Mg_Ti at the 180° domain wall parallel to (100) in the tetragonal phase of PbTiO3, a and b constrained to SrTiO3 substrate values, total defect charge q = -2, defect at x, y, z = (0.5, 0.5, 0.5) in the non-polar parent phase cell, one per 65 Å² of wall area by PBEsol on r²SCAN+rVV10 geometries (remark: not checked against measurements; uncorrected for its images' field, which can attract the wall) -> binding energy of the defect to the domain wall, positive for attraction 0.171 eV, absolute domain-to-domain energy difference of the defect 0.000 eV